crystal; theory; result
SnS, doped with 10^17.6 cm⁻³ Na, grown at 295 °C with anion share 1; VASP (PBEsol); "log10 of the holes per cm³ 18.92; supersaturation -0.450 eV"
GaAs with 35% AlAs, doped with 10^19 cm⁻³ Be, grown at 725 °C with anion share 0.6; VASP (PBEsol with hybrid band edges); "log10 of the holes per cm³ 18.99; log10 of the compensating charge per cm³ 16.85; supersaturation -0.192 eV"